First-principles data

r2SCAN meta-GGA run on Pd5Y2Si2 (P4/mmm, no. 123) finished: density of states within about 0.2 eV of the Fermi energy = 0.317 states/eV per atom, G_VRH = 59.36 GPa, Hill-averaged Young's modulus = 156.0 GPa, C11 = 193.4 GPa, C12 = 105.6 GPa, C13 = 113.2 GPa